formula, theory, remark, thermochemical reaction threshold ΔE(0 K) [eV]
fragmentation of gaseous BCl₂(NCO) into BCl₂ and NCO⁻ upon electron capture, ωB97M-V//ωB97X-D3(BJ), not checked against measurements, 2.26
the gas-phase dissociative electron attachment e⁻ + FeCl2(CO) → FeCl2⁻ + CO, B2GP-PLYP-D3(BJ)//ωB97X-D3(BJ), not checked against measurements; spin-contaminated, -1.42
gas-phase DEA reaction ReOF₃ + e⁻ → ReOF₂ + F⁻, CCSD(T)//ωB97X-D3(BJ), not checked against measurements, 0.64
the gas-phase dissociative electron attachment e⁻ + CHBrI2 → CBrI2 + H⁻, r2SCAN-D4//ωB97X-D3(BJ), not checked against measurements, 2.98